NiSi thermal ALD on Ni/Si-terminated NiSi(111) using Ni(allyl)Cp followed by SiH₃Cl, doses: 10 Pa for 2 s then 100 Pa for 10 s, with 5 s purges; a mean-field microkinetic model on r²SCAN+rVV10//rev-vdW-DF2 (worse than guessing on published processes) (remark: this model missed its lab check; the model has no sink for the precursor's carbon, so any that stays limits growth; no growth of NiSi, with solid C favoured; that may be false, as this functional puts deposition too far uphill; not yet steady); net growth per cycle (GPC) of Ni at 200 °C: 0.011 atoms/nm²; net growth per cycle (GPC) of Si at 200 °C: 0.00 atoms/nm²; net growth per cycle (GPC) of Ni at 300 °C: 0.024 atoms/nm²; net growth per cycle (GPC) of Si at 300 °C: 0.020 atoms/nm²